HSE06 run on Cd3Zn2Se3Te2 in Cm, -2.25% uniaxial strain along [100], other dimensions held finished: theoretical E_gap = 1.45 eV
PBEsol run on tetragonal Hf2Ni2Au in P4/mbm, -3% biaxial strain in the (100) plane, other dimensions held finished: theoretical E_gap = 0.00 eV
r2SCAN+rVV10 run on monoclinic Hf3SSe3Te2 in Cm, -0.75% uniaxial strain along [010] (remark: doubtful: the gap is so narrow that the bands may be crossed or inverted) finished: theoretical E_gap = 0.09 eV
HSE06 run on monoclinic K2PbCl4 in C2/m, +1.6% biaxial strain in the (001) plane finished: theoretical E_gap = 4.29 eV
HSE06 run on monoclinic Ba2Mg2Sb3 in C2/m, -0.5% uniaxial strain along [001] finished: theoretical E_gap = 0.76 eV
HSE06 run on tetragonal Fe6InSb in P4/mmm, +2.4% biaxial strain in the (001) plane finished: theoretical E_gap = 0.00 eV
HLE16 run on Sc2GeTe4 in C2/m finished: theoretical E_gap = 0.58 eV
LC-ωPBE run on LuF3 in P63/mmc finished: theoretical E_gap = 15.41 eV
DD-r2SCANH run on trigonal CdNi2Br6 in P-31m finished: theoretical E_gap = 4.07 eV
HSE06 run on rhombohedral ordered HgSe0.8Te0.2 in R3m, +1.5% biaxial strain in the (0001) plane finished: theoretical E_gap = 0.00 eV
HSE06 run on LaMoN3 in P21/m, +2% biaxial strain in the (001) plane finished: theoretical E_gap = 2.41 eV
rVV10 run on C5H13Cl3N2Zn in P21, at 6 GPa finished: theoretical E_gap = 5.16 eV